Computed values

| Compound | Symmetry | System | Method | Remark | Aluminum-27 A-tensor principal value closest to zero [MHz] | Aluminum-27 A-tensor principal value ranked second by magnitude [MHz] | Largest-magnitude principal component of A(²⁷Al) [MHz] |
|---|---|---|---|---|---|---|---|
| alpha-Al2O3 | R-3c | Si-vacancy pair (Si_Al–V_Al), charge 0, spin 1, about C1 symmetry, nucleus: Al with 6 O at 1.82 to 2.00 Å, 1.94 Å from the atom with the most spin | HSE06 hybrid DFT | the isotropic part lacks core polarization | -10.7 | -12.4 | -12.7 |
| wurtzite AlN | P63mc | O on N's site next to a vacancy of N, charge -1, spin 1/2, about Cs symmetry, nucleus: Al with 2 N at 2.01 to 2.02 Å and 1 Al at 2.61 Å, with the most spin | HSE06 hybrid DFT | the isotropic part lacks core polarization | -12.5 | -22.8 | 33.9 |